Calculated properties

formula; space group; theory; volume [Å3/atom]
Ca2CO4; Pnma; MACE-MPA-0+D3(BJ) (machine-learned potential); 12.3